Compound	Symmetry	Theory	Shear modulus μ [GPa]	E [GPa]
Hf1 N1 O1 Tb1	R3m	r2SCAN meta-GGA	104	264
Pr4Rh7Sb6	Im-3m	r2SCAN meta-GGA	53	138
Ti5TaN6	C2/m	r2SCAN meta-GGA	192	475
Ba₄Cu₂O₇ (barium copper oxide)	Cmmm	r2SCAN meta-GGA	27	67
La-Ni-Ir compound La₄NiIr₃	Pmm2	r2SCAN meta-GGA	22	59
V-Ni-Ir compound VNi₂Ir	P4/mmm	DFT (PBEsol)	139	357
Hf2AuAl3	R-3m	r2SCAN meta-GGA	95	233
NbP₂ (niobium phosphide)	C2/m	r2SCAN meta-GGA	111	271
2H-AuAlO2	P63/mmc	r2SCAN meta-GGA	78	205
Ba-Mn-Sn compound BaMn₂Sn₂	I4/mmm	r2SCAN meta-GGA	31	76
Ta2Nb	P-3m1	r2SCAN meta-GGA	58	157
K-Au-Ga compound KAuGa₃	I4mm	r²SCAN+rVV10	23	61